formula & symmetry & system & theory & remark & result \\
\hline
Ca$_2$SrS$_3$ & No. 164 & - & optB88-vdW & - & formation enthalpy -2.56 eV per atom \\
SrMnRuAs2 & F222 & - & SevenNet-0 (machine-learned potential) & not the ground state & arithmetic mean of the Voigt and Reuss shear moduli 21.21 GPa; Young's modulus (Voigt–Reuss–Hill average) 56.80 GPa; highest Gamma-point phonon wavenumber of the calculated cell 221.4 cm⁻¹; Poisson's ratio (Voigt–Reuss–Hill average) 0.339; polycrystalline longitudinal sound velocity 3.627 km/s; polycrystalline shear wave velocity 1.790 km/s \\
MgGe$_3$S$_2$Se$_2$ & No. 166 & - & MACE-MPA-0 (machine-learned potential) & - & frequency of the lowest Γ-point optical mode (negative values denote imaginary frequencies) 23.14 cm⁻¹ \\
VW3 & P4/mmm & - & vdW-DF3-opt2 & - & volume per atom 15.2 A^3/atom \\
BiSbTe3 & P2/m & - & r2SCAN+D3(BJ) & - & electron effective mass m* 0.12 m_0 \\
GaInSb$_2$P$_4$ & No. 38 & - & PBEsol & - & calculated band gap E$_g$ 0.00 eV \\
RhCoBaGe$_2$ & No. 119 & - & optB86b-vdW & - & N(E) within ~0.2 eV of E$_F$ 0.338 states/eV per atom \\
W$_3$Ta & No. 71 & - & rev-vdW-DF2 & - & N(E) within ~0.2 eV of E$_F$ 0.373 states/eV per atom; mean carrier speed at the Fermi energy 7.788 10⁵ m/s \\
Cu$_2$AgMo & No. 25 & - & PBEsol & without LO-TO splitting & highest phonon wavenumber at q = 0 (without LO–TO splitting) 241 cm⁻¹ \\
Pt$_3$Ti$_2$ & No. 12 & - & EAM (force field) & - & bulk modulus B$_0$ 192 GPa \\
IrMo$_3$Nb$_4$ & No. 47 & - & LDA & doubtful: it includes the strain energy of another functional's geometry & formation enthalpy -0.22 eV per atom \\
CsGeSbI$_6$ & No. 149 & P = 4 GPa & HSE06 & - & change in cell volume -22.10 % \\